compound & functional & remark & result \\
\hline
diffusion of oxygen atoms through the body-centred cubic molybdenum lattice & r2SCAN & this method missed its lab check & E(substitutional O) − E(most stable O state there) 0.33 eV \\
O GB diffusion in bcc Ta (along the Σ3(112)[1-10] STGB) & PBEsol & the same calculation in r2SCAN missed its lab check & E(substitutional O) − E(most stable O state there) 2.21 eV; energy difference between interstitial O and the most stable state of O there 0.00 eV \\